Simulation summary

Li on Zn's site next to Sn on In's site in InGaZnO4 in P2/m (Ga and Zn ordered in rows, charge 0, on the In site with 6 O at 2.17 to 2.23 Å, atom: O with 1 Li at 2.00 Å, 1 Sn at 2.05 Å and 2 In at 2.16 to 2.18 Å, 2.0 Å from the defect) was studied in HSE06 ΔSCF on r2SCAN geometries (remark: such values missed their lab check), where its O 1s core-level shift relative to the same site in the perfect crystal equals 0.05 eV and its O 1s BE shift referenced to the mean over O sites in the pristine host equals -0.19 eV.